DFT results

[r2SCAN] SnSi3 [I-42d] (remark: doubtful: it includes the strain energy of another functional's geometry): mixing enthalpy (reference states: Sn and Si, both in space group I41/amd) = 111.4 meV per atom